Calculated properties

According to HSE06-D3//r2SCAN+rVV10, Ti(OMe)4 adsorbed on Si(100)-(2×1), with one OH and one H on each dimer, and every OH on the same side of the row (coverage 0.85 per nm², reacted: TiC4H13O5 (with OH from the surface, on Si)) (remark: not checked against measurements; counts from the monomer, though the vapour can be largely dimers; other products may be lower) has a reactive adsorption energy E_ads vs. gas-phase adsorbate (more negative = stronger binding) of -1.06 eV.

At the ωB97M-V//r2SCAN+rVV10 level, adsorbed SiI4 on amorphous HfO2 at an OH coverage of 6.7 groups per nm² (coverage 0.84 per nm², reacted: split into SiI3 (on O) and I (on Hf), 1 I-Si bond opened) (remark: not checked against measurements; one small patch, and a learned potential made the glass; other products may be lower) shows a reactive adsorption energy E_ads vs. gas-phase adsorbate (more negative = stronger binding) of -2.64 eV.